Cu2GaAlO4 (P-3m1), -0.5% uniaxial strain along [11-20]
functional: PBEsol
frequency of the lowest Γ-point optical mode (negative values denote imaginary frequencies): 61.09 cm-1
ε_∞ (isotropic average): 5.799
long-wavelength refractive index n_∞ averaged over polarisation directions: 2.408

MgY4ScRu2 (R-3m)
functional: PET-OMat-S (machine-learned potential)
frequency of the lowest Γ-point optical mode (negative values denote imaginary frequencies): -61.07 cm-1

HgPbS2 (R-3m)
functional: SevenNet-l3i5 (machine-learned potential)
frequency of the lowest Γ-point optical mode (negative values denote imaginary frequencies): 16.25 cm-1

Al3P2As (P3m1), +0.75% uniaxial strain along [0001]
functional: PBEsol
frequency of the lowest Γ-point optical mode (negative values denote imaginary frequencies): 74.91 cm-1

1T-hafnium diselenide, -1.6% biaxial strain in the (0001) plane
functional: PBE+D3(BJ)
frequency of the lowest Γ-point optical mode (negative values denote imaginary frequencies): 91.76 cm-1

ordered Sc0.75In0.25N (Pm-3m), at 20 GPa
functional: r²SCAN
frequency of the lowest Γ-point optical mode (negative values denote imaginary frequencies): 174.3 cm-1

TiSnCa2O6 (P4/mmm)
functional: SevenNet-l3i5 (machine-learned potential)
frequency of the lowest Γ-point optical mode (negative values denote imaginary frequencies): -170.5 cm-1

Hf2N2S (P63/mmc), -4.5% biaxial strain in the (0001) plane
functional: revPBE
frequency of the lowest Γ-point optical mode (negative values denote imaginary frequencies): 50.09 cm-1

ZnMnOS (P3m1), -2.25% uniaxial strain along [0001], other dimensions held
functional: SevenNet-l3i5 (machine-learned potential)
frequency of the lowest Γ-point optical mode (negative values denote imaginary frequencies): 77.18 cm-1

defect chalcopyrite HgGa2S4 (I-4), +1.5% biaxial strain in the (001) plane, other dimensions held
functional: PBEsol
frequency of the lowest Γ-point optical mode (negative values denote imaginary frequencies): 55.87 cm-1
ε_∞ (isotropic average): 6.833
long-wavelength refractive index n_∞ averaged over polarisation directions: 2.614
observed: unstrained HgGa2S4 (I-4): refractive index = 2.5979 (at 549.5 nm, along c, 298 K)

ordered MgGe0.5Si0.5O3 (R3)
functional: SevenNet-0 (machine-learned potential)
frequency of the lowest Γ-point optical mode (negative values denote imaginary frequencies): 222.6 cm-1

WS2 (tungsten disulfide) (P63/mmc), +4.5% uniaxial strain along [1-100]
functional: r²SCAN+rVV10
frequency of the lowest Γ-point optical mode (negative values denote imaginary frequencies): 23.45 cm-1

ordered In0.5Al0.5N (Pmn21), on the lattice of GaAlN2
functional: SevenNet-l3i5 (machine-learned potential)
frequency of the lowest Γ-point optical mode (negative values denote imaginary frequencies): 89.53 cm-1

diamond (carbon), +1.5% biaxial strain in the (001) plane
functional: AIREBO (force field)
frequency of the lowest Γ-point optical mode (negative values denote imaginary frequencies): 1545 cm-1

V2N (divanadium nitride) (P-3m1), on the lattice of Ta2N
functional: LDA
frequency of the lowest Γ-point optical mode (negative values denote imaginary frequencies): 203.8 cm-1

PbTiBa2O6 (P4/mmm)
functional: SevenNet-0 (machine-learned potential)
frequency of the lowest Γ-point optical mode (negative values denote imaginary frequencies): -315.6 cm-1